diffusion of fluorine along the Σ5 (310)[001] symmetrical tilt grain boundary in body-centered cubic molybdenum by r²SCAN (remark: this method missed its lab check) → relative stability of substitutional F (energy above the lowest-energy F state there) 0.85 eV, excess energy of F on an interstitial site over the most favorable F configuration there 0.00 eV
diffusion of F along the fcc Al Σ5 (210)[001] symmetric tilt GB by r²SCAN (remark: this method missed its lab check) → relative stability of substitutional F (energy above the lowest-energy F state there) 0.00 eV, relative energy of the substitutional F–vacancy pair on Al sites, referenced to the most stable F state there 0.18 eV, excess energy of F on an interstitial site over the most favorable F configuration there 0.22 eV
F diffusion in bulk bcc W by r²SCAN (remark: this method missed its lab check) → relative stability of substitutional F (energy above the lowest-energy F state there) 0.00 eV, excess energy of F on an interstitial site over the most favorable F configuration there 0.59 eV